DFT-LDA predicts that Ta2MoSi2C5 (P3m1) (P3m1 order with 36% unlike pairs) (remark: doubtful: it includes the strain energy of another functional's geometry) has a configurational energy relative to the ordered P3m1 structure containing 43% unlike pairs of -31.39 meV per atom.